Task: estimate the HSE06 ΔSCF on r²SCAN+rVV10 geometries result for a C atom (bonded to H and 2 C, and to Si of the surface; one of 2 alike) of intact adsorbed pyrrole on bare Si(100), with buckled dimers (p(2×2)) (coverage 0.85 per nm²) (remark: not checked against measurements).
Answer: core-level C 1s binding-energy shift (relative to C bonded to H and 2 C in gaseous pyrrole) -0.80 eV

Task: estimate the LDA result for Ruddlesden-Popper Sr3Ti2O7 with 2 Hf for Ti in 2 formula units (lowest arrangement found, stress-free, space group Cc, the ideal Ruddlesden-Popper cell's axes a ≤ b) (remark: not checked against measurements).
Answer: length of lattice vector a 3.929 Å, length of lattice vector b 3.929 Å, length of lattice vector c 20.501 Å, unit-cell volume per formula unit (V/Z) 158.21 Å3, average bond angle at the anions bridging octahedra 163.9 degrees and greatest deviation of any interaxial angle from 90° 0.2 degrees

Task: estimate the LDA result for w-Al₀.₈₃Sc₀.₁₇N:La with La at 2.08% of cation sites (stress-free, one quasi-random Al39Sc8LaN48 cell) (remark: the same calculation in r2SCAN+rVV10 missed its lab check).
Answer: thickness-mode electromechanical coupling coefficient kt² 14.4 %

Q: What does transition-state theory on rev-vdW-DF2//r²SCAN+rVV10 give for the reaction HfCp(OMe)3 → Hf(C5H5)(OMe)2* + OMe* (HfCp(OMe)3 = (cyclopentadienyl)trimethoxohafnium) on a-HfO₂ with a surface OH coverage of 6.7 per nm² (1.19 nm² cell, gas at 10 Pa) (remark: this method missed its lab check on sticking probabilities; a lower path may exist; one patch of a glass that a learned potential made; with estimated vibrations)?
A: The log10 of the rate constant from the adsorbed state in s⁻¹ at 250 °C is 1.3.